Within RPBE, W diffusion in bulk hcp Ru (remark: the same calculation in r2SCAN missed its lab check) is found to have a migration barrier of the pair of substitutional W and a vacancy on Ru sites of 2.26 eV.